compound, space group, system, method, remark, result
Na3CuFe2O6, C2/m, -, "Meep, on r2SCAN+U with the gap of HSE06", -, extinction ratio of the wire grid at 248 nm 9.0 dB; wire-grid transmittance T at λ = 248 nm 64 %
TlSe-type GaInTe₂, -, -, "Meep, on r2SCAN+rVV10", -, extinction ratio of the wire grid at 248 nm 26.4 dB; wire-grid transmittance T at λ = 248 nm 48 %
DyNiZn, P-62m, -, "Meep, on r2SCAN", -, extinction ratio of the wire grid at 248 nm 19.9 dB; wire-grid transmittance T at λ = 248 nm 44 %
hexagonal CoBaO₃, -, -, "Meep, on r2SCAN", -, extinction ratio of the wire grid at 248 nm 14.8 dB; wire-grid transmittance T at λ = 248 nm 49 %
Sr2Ru3O8, C2/m, -, "Meep, on r2SCAN with the gap of HSE06", -, extinction ratio of the wire grid at 248 nm 18.5 dB; wire-grid transmittance T at λ = 248 nm 55 %
rhombohedral VHfBr₆, "R3, rhombohedral", -, "Meep, on r2SCAN+U with the gap of HSE06", -, extinction ratio of the wire grid at 248 nm 18.9 dB; wire-grid transmittance T at λ = 248 nm 55 %
orthorhombic Ir₂Si, "Pnma, orthorhombic", "gap: HSE06, wavelength: 248, period: 100, width: 30, height: 150", an index that was given by hand, with an index that was given by hand, "extinction ratio of the wire grid at 248 nm 29.8 dB; wire-grid transmittance T at λ = 248 nm 50 %; film n at 248 nm 1.97; k (film, λ = 248 nm) 2.81"
tetragonal BiKO₃, "I4/mcm, tetragonal", -, "Meep, on r2SCAN", -, extinction ratio of the wire grid at 248 nm 19.2 dB; wire-grid transmittance T at λ = 248 nm 51 %